ScIn2AuO6 in P-1; PBEsol; relative permittivity εr (electronic contribution, averaged over directions) 5.998; n∞ (orientational average) 2.449
trigonal Ba3HfTiSnO9 in P3m1; LDA+U; relative permittivity εr (electronic contribution, averaged over directions) 5.003; n∞ (orientational average) 2.237; birefringence (ne − no) -0.008
rhombohedral InGaZnO4 in R3m, [11-20] axis strained by -4.5%, remaining dimensions unchanged; PBEsol (remark: doubtful); relative permittivity εr (electronic contribution, averaged over directions) 4.476; n∞ (orientational average) 2.116 [measured: unstrained InGaZnO4 (phase not stated): electronic permittivity 3.6]
Al2TaNbO8 in Immm; r2SCAN; relative permittivity εr (electronic contribution, averaged over directions) 4.491; n∞ (orientational average) 2.119
spinel Mg2SiO4; LDA; relative permittivity εr (electronic contribution, averaged over directions) 3.031; n∞ (orientational average) 1.741; birefringence (ne − no) 0.000 [measured: Mg2SiO4 (forsterite): refractive index 1.67 (at 589 nm, single value for birefringent crystal); Mg2SiO4 (forsterite, Pnma): size of the birefringence 0.035 (at 589 nm, gamma minus alpha)]
RbMgSb in P4/nmm; PBEsol (remark: doubtful); relative permittivity εr (electronic contribution, averaged over directions) 7.703; n∞ (orientational average) 2.775
orthorhombic MgZn4SeTe4 in Imm2, under uniaxial strain of -1.2% in the [001] direction; PBEsol (remark: doubtful); relative permittivity εr (electronic contribution, averaged over directions) 8.035; n∞ (orientational average) 2.835
Gd2S3-type Sc2O3 in Pnma; r²SCAN+D3(BJ)-ATM; relative permittivity εr (electronic contribution, averaged over directions) 5.148; n∞ (orientational average) 2.269 [measured: Sc2O3 (Ia-3): electronic permittivity 3.96 (square of refractive index), refractive index 1.99]
monoclinic Ba2CN2Cl2 in C2/m; PBEsol; relative permittivity εr (electronic contribution, averaged over directions) 3.256; n∞ (orientational average) 1.805
tetragonal ZnAl2GeN4 in I-42m; BLYP+U; relative permittivity εr (electronic contribution, averaged over directions) 4.890; n∞ (orientational average) 2.211; birefringence (ne − no) 0.006
cubic BaO in F-43m; PBEsol; relative permittivity εr (electronic contribution, averaged over directions) 3.883; n∞ (orientational average) 1.970; birefringence (ne − no) 0.000 [measured: BaO (Fm-3m): electronic permittivity 4 (298 K), refractive index 1.98 (at 589.3 nm, 293 K)]
tetragonal Cs2TiI2Br4 in I4/mmm; PBEsol (remark: doubtful); relative permittivity εr (electronic contribution, averaged over directions) 4.770; n∞ (orientational average) 2.184
monoclinic Rb2SiF2Cl4 in C2/m; PBEsol; relative permittivity εr (electronic contribution, averaged over directions) 2.470; n∞ (orientational average) 1.572
trigonal InGa3P4 in P3m1, -3.6% biaxial strain parallel to (10-10), zero out-of-plane strain; PBEsol (remark: doubtful); relative permittivity εr (electronic contribution, averaged over directions) 10.24; n∞ (orientational average) 3.200
Pb3GeO6 in R-3, on the lattice of Pb3SnO6; r2SCAN (remark: doubtful); relative permittivity εr (electronic contribution, averaged over directions) 9.407; n∞ (orientational average) 3.067
CsCl-type KH in Pm-3m, +2.4% biaxial strain parallel to (001), zero out-of-plane strain; r2SCAN; relative permittivity εr (electronic contribution, averaged over directions) 2.862; n∞ (orientational average) 1.692; birefringence (ne − no) -0.008 [measured: unstrained KH (cubic, Fm-3m): refractive index 1.453 (at 589 nm)]